According to PBEsol, a neutral vacant Zr site (Va_Zr) in Hf₃Zr₃VBi₂ (space group #157) (27-atom cell, from the pure elements) has a defect formation energy of 2.43 eV.

According to LDA, a Sb dopant on a Si site (SbSi) (site 3 of 3) in Fe₄TiSi₃ (space group #123) (1 in 12) has a computed occupied-unoccupied gap of 0.000 eV.

At the vdW-DF-cx level, an Au dopant on a Rh site (AuRh) (site 1 of 3) in Zr₃MoRh₂ (space group #164) (1 in 12) (remark: doubtful: it includes the strain energy of another functional's geometry) shows an energy of substitution of 0.80 eV.

According to LDA, a neutral vacant In site (VIn) (site 6 of 6) in In₆N₃PAs₂ (space group #8) (36-atom cell, from the pure elements) (remark: doubtful: it includes the strain energy of another functional's geometry) has a defect formation energy of 2.68 eV.